First-principles data

K4I3Cl in Pm-3m was studied in PBEsol, where its S-wave velocity of the polycrystalline material equals 1.508 km/s and its Debye temperature from elastic wave velocities equals 145.6 K.
cubic RbZnH3 in Pm-3m was studied in PBEsol, where its a equals 3.894 Å, its ρ_calc equals 4.329 g/cm^3, its avg. NN distance rNN equals 2.108 Å and its average nearest-neighbor distance around Zn (CN = 6) equals 1.947 Å.
Within PBEsol, a neutral Sr vacancy in SrCu2O3 in Cmmm (36-atom cell, from the pure elements) is found to have a ΔEf of 6.0 eV.
Within PBE, an atomically thin sheet of CdI2-type platinum diselenide (thickness of 3 layers) is found to have a work function Φ of 4.6 eV.